{"compound": "zinc-blende SiGe", "system": "(110) facet, 9.8 Å film, hydrogen-capped", "method": "LAK", "electron affinity [eV]": 3.10}
{"compound": "GaAlP2", "space_group": "No. 26", "system": "(010) facet, 20.0 Å film", "method": "DFT-PBEsol", "electron affinity [eV]": 3.90}
{"compound": "CsGaSe3", "space_group": "No. 14", "system": "(010) facet, 12.8 Å film", "method": "DFT-PBEsol", "electron affinity [eV]": 2.49}
{"compound": "β-CuAlO2", "system": "(100) facet, 7.8 Å film", "method": "DFT-PBEsol", "electron affinity [eV]": 3.98}
{"compound": "MgSnN2", "space_group": "No. 156", "system": "(11-20) facet, 6.9 Å film", "method": "DFT-PBE", "electron affinity [eV]": 4.72}
{"compound": "Sb4SSeTe4", "space_group": "C2/m", "system": "sheet, 2 layers", "method": "r²SCAN+D3(BJ)", "electron affinity [eV]": 4.23}
{"compound": "HfZrSe4", "system": "sheet", "method": "DFT-PBEsol", "electron affinity [eV]": 5.16}
{"compound": "Ga4Se3S", "space_group": "Cm", "system": "sheet, 2 layers", "method": "rev-vdW-DF2", "remark": "doubtful", "electron affinity [eV]": 4.20}
{"compound": "monoclinic In2Ge2O7", "system": "(110) facet, 15.7 Å film", "method": "DFT-PBEsol", "electron affinity [eV]": 5.81}
{"compound": "MgTe", "system": "(10-10) film, about 7 Å thick", "method": "DFT (r2SCAN)", "electron affinity [eV]": 3.91}
{"compound": "Pt4SeS7", "system": "neutral Se-on-S antisite (site 3 of 3) in a sheet, 36-atom cell", "method": "DFT-PBEsol", "remark": "doubtful", "electron affinity [eV]": 4.76}
{"compound": "SnGe3", "space_group": "No. 156", "system": "(11-20) facet, 6.2 Å film, hydrogen-capped", "method": "DFT-PBEsol", "electron affinity [eV]": 3.23}
{"compound": "β-Si3N4", "space_group": "P63/m", "system": "(0001) surface, 5.8 Å film", "method": "DFT-PBEsol", "electron affinity [eV]": 3.94, "measured": "Si3N4 (amorphous): electron affinity = 2.1 eV"}
{"compound": "HfSnMoS6", "system": "sheet", "method": "DFT-PBEsol", "electron affinity [eV]": 5.52}
{"compound": "SrZnNF", "space_group": "No. 129", "system": "(100) facet, 7.3 Å film", "method": "DFT-PBEsol", "electron affinity [eV]": 3.59}
{"compound": "TiSnO4", "space_group": "I-4m2", "system": "(100) surface, 7.8 Å film", "method": "PBEsol+U", "electron affinity [eV]": 4.56}